First-principles data

monoclinic La₄Ti₉Si₄O₃₀ [C2/m, No. 12], neutral oxygen vacancy | DFT-r2SCAN | change in total supercell magnetisation on introducing a vacancy 0.02 Bohr magnetons
orthorhombic K₂Cu₂ZrTe₄ [Fmm2, No. 42], neutral tellurium vacancy | r²SCAN+rVV10 | change in total supercell magnetisation on introducing a vacancy 0.00 Bohr magnetons
orthorhombic Ag₂GeTe₃ [Imm2, No. 44], neutral tellurium vacancy | r²SCAN+rVV10 | change in total supercell magnetisation on introducing a vacancy 0.00 Bohr magnetons
famatinite Cu₃SbS₄ [I4̄2m, No. 121], neutral copper vacancy | DFT-r2SCAN | change in total supercell magnetisation on introducing a vacancy 0.00 Bohr magnetons
cubic SnV₂O₇ [Pa3̄, No. 205], neutral oxygen vacancy | DFT-r2SCAN | change in total supercell magnetisation on introducing a vacancy 0.00 Bohr magnetons
wurtzite AlN [P63mc], neutral Al vacancy | DFT-r2SCAN | change in total supercell magnetisation on introducing a vacancy 3 Bohr magnetons
Ag2MgSnS4 [Pc], neutral S vacancy | r²SCAN+rVV10 | change in total supercell magnetisation on introducing a vacancy 0.00 Bohr magnetons
rhombohedral Al4C3 [R-3m], neutral Al vacancy | r²SCAN+rVV10 | change in total supercell magnetisation on introducing a vacancy 1.12 Bohr magnetons